Simulation summary

Crystal	Case	Functional	Remark	Mean Si–N anchoring bond length, pre-kick [angstrom]	Si-F bond length within the group before the kick [angstrom]	Si-N bond length within the group before the kick [angstrom]	Average length of the N-H bonds within the group before the kick [angstrom]	pre-recoil total Bader charge of the fragment [e]	net atomic charge from Bader analysis of the Si atom about to be kicked [e]
reconstructed NH2- and NH-terminated amorphous Si3N4 surface with 3.4 HF/nm² added	recoil ejection of SiF(NH2) from the surface, COM kick to SiF(NH2) along the outward normal, 2 Si-N bonds to slab, group's Si at depth 2.02 Å from topmost atom, A_cell = 1.16 nm², T = 0 K	DFT (r2SCAN)	a learned potential made the glass	1.70	1.60	1.69	1.02	1.53	3.14